Simulation summary

compound & symmetry & case & functional & volume [Å³/atom] \\
\hline
BaSnZr2O6 & P4/mmm & - & PBEsol & 14.4 \\
ScGa$_2$AlO$_6$ & R$\bar{3}$, No. 148 & R$\bar{3}$ atomic arrangement with 0% mixed pairs & SevenNet-0 (machine-learned potential) & 10.2 \\